Formula	System	Functional	Remark	log₁₀(k_−1/s⁻¹), reverse step, per site with θ = 1 for each reacting adsorbate, T = 300 °C
BH3* + F* → BH2* + HF* on Mo(321) (10.8 F/nm² precoverage)	1.11 nm² cell	harmonic transition-state theory on r²SCAN+rVV10//rev-vdW-DF2	the same calculation in rev-vdW-DF2 missed its lab check on clean surfaces' barriers	9.4